Q: What does DFT-r2SCAN give for corundum-type Mg₄Ta₂O₉ in P3̄c1, trigonal (using r2SCAN+D4 cell and atomic positions) (remark: of the electrons alone, at long wavelengths)?
A: The refractive index is 1.90 and the birefringence is 0.0198.